Computed values

Formula & Symmetry & Case & Functional & Remark & EA [eV] \\
\hline
monoclinic BaSr$_5$O$_6$ & C2/m, monoclinic & (10-1) slab, top layer BaSr$_5$O$_6$, then BaSr$_5$O$_6$, from the bulk band edges & r2SCAN & - & 0.35 \\
monoclinic CaN & C2/m, monoclinic & (31-1) slab, top layer Ca, then CaN$_2$, from the bulk band edges & r2SCAN & - & 2.03 \\
Cs3Cr2Cl9 & P63/mmc & (10-10) surface, ending in half a plane of Cs over Cl, from the bulk band edges & HSE06 & - & 3.10 \\
cubic Hf$_3$GeO$_8$ & P-43m, cubic & (110) slab, top layer HfGeO$_4$, then 2 O, from the bulk band edges & HSE06 & - & 1.70 \\
monoclinic NiMnSc$_2$O$_6$ & P2$_1$/c, monoclinic & (010) slab, top layer O, then O and Sc, from the bulk band edges & r2SCAN+U & - & 4.16 \\
α-Hg3S2Cl2 & I213 & (100) surface, ending in 2 Cl over 2 Hg, from the bulk band edges & HSE06 & - & 4.66 \\
orthorhombic MgHg$_2$S$_3$ & Cmc2$_1$, orthorhombic & (110) slab, top layer MgHgS$_2$, then MgHgS$_2$, from the bulk band edges & HSE06 & - & 4.67 \\
rhombohedral Mg$_5$Ni$_3$O$_8$ & R-3m, rhombohedral & (01-12) slab, top layer Mg$_2$Ni$_2$O$_4$, then Mg$_3$NiO$_4$, from the bulk band edges & HSE06 & - & 0.52 \\
orthorhombic NaCrF$_6$ & Pnma, orthorhombic & (101) slab, top layer F, then 2 F and Na$_2$Cr, from the bulk band edges & r2SCAN+U & - & 7.64 \\
monoclinic Sr$_3$Ga$_2$As$_4$ & C2/c, monoclinic & (001) slab, top layer half a plane of Sr, then GaAs, from the bulk band edges & HSE06 & - & 2.29 \\
orthorhombic NaBeB$_3$O$_6$ & Pna2$_1$, orthorhombic & (010) slab, top layer O, then Be, from the bulk band edges & HSE06 & - & 1.31 \\
C18H20N4NiO6 & P-1 & (-111) surface, ending in 2 H over 2 H and HO, from the bulk band edges & HSE06 & - & 1.25 \\
monoclinic SrBON & P2$_1$/c, monoclinic & (001) slab, top layer O, then O and Sr$_2$B$_2$N, from the bulk band edges & HSE06 & - & 0.97 \\
monoclinic Mg$_2$Sn$_2$AsP$_3$ & C2, monoclinic & (11-1) slab, top layer MgSnAsP, then MgSnP$_2$, from the bulk band edges & r2SCAN+rVV10 & - & 3.90 \\
double perovskite La$_2$MgGeO$_6$ & - & (10-11) slab, top layer half a plane of Mg, then O, from the bulk band edges & HSE06 & - & -1.18 \\
triclinic Ge$_7$Si$_9$ & P1, triclinic & (10-4) slab, top layer Ge$_4$Si$_4$, then Ge$_3$Si$_5$, from the bulk band edges & HSE06 & - & 3.99 \\
Ba5Se4S & Immm & (010) surface, ending in Ba5Se4S over Ba5Se4S, from the bulk band edges & HSE06 & - & 2.05 \\
tetragonal BaZn$_2$P$_2$ & I4/mmm, tetragonal & (101) slab, top layer half a plane of Ba, then Zn, from the bulk band edges & HSE06 & - & 2.12 \\
GeSbTe3 & R-3 & (10-14) surface, ending in Te over Te, Sb and Ge, from the bulk band edges & HSE06 & - & 4.38 \\
tetragonal gold(I) iodide & P4$_2$/ncm, tetragonal & (101) slab, top layer half a plane of Au, then I, from the bulk band edges & HSE06 & - & 3.52 \\
CaFeGe2O6 & C2/c & (010) surface, ending in 2 O over Ca, from the bulk band edges & HSE06 & - & 3.26 \\
Nd2Mn3Sb4S12 & P-1 & (01-1) surface, ending in S over Sb, from the bulk band edges & r2SCAN & 4f levels left out & 3.95 \\
RbNa2NiO2 & I4/mmm & (101) surface, ending in half a plane of Rb over Na, from the bulk band edges & HSE06 & The ionisation energy lies outside the usual range, so it may be wrong & -0.97 \\
La2CuScTe5 & Cmc21 & (001) surface, ending in half a plane of La over Te and La, from the bulk band edges & HSE06 & - & 3.80 \\
monoclinic SrFe$_3$O(PO$_4$)$_3$ & P2$_1$/m, monoclinic & (100) slab, top layer O, then 2 O, from the bulk band edges & r2SCAN+U & - & 5.34 \\
CdZn2Se3 & Cc & (101) surface, ending in Se over CdZn2Se, from the bulk band edges & r2SCAN+rVV10 & - & 4.37 \\
MgZn2S3 & Cmc21 & (010) surface, ending in MgZn2S3 over MgZn2S3, from the bulk band edges & HSE06 & - & 3.09 \\
monoclinic CaGe(PO$_4$)$_2$ & C2/c, monoclinic & (20-1) slab, top layer half a plane of CaO$_2$, then 2 O, P, GeO$_2$, P, 2 O, CaO$_2$ and 2 O, from the bulk band edges & r2SCAN & - & 3.09 \\
monoclinic ScAs$_3$S$_6$ & P2$_1$/m, monoclinic & (100) slab, top layer As, then 2 S, from the bulk band edges & r2SCAN+rVV10 & - & 4.41 \\
orthorhombic GeV$_2$O$_4$F$_2$ & Pnma, orthorhombic & (110) slab, top layer O, then V, from the bulk band edges & HSE06 & - & 3.23 \\
triclinic CuSnF$_6$ & P-1, triclinic & (10-1) slab, top layer half a plane of F, then 2 F, CuSn, 2 F and 2 F, from the bulk band edges & r2SCAN & - & 6.80 \\
tetragonal Nb$_2$RuPtSn$_2$ & I-42d, tetragonal & (001) slab, top layer RuPt, then Nb$_2$Sn$_2$, from the bulk band edges & HSE06 & - & 3.61 \\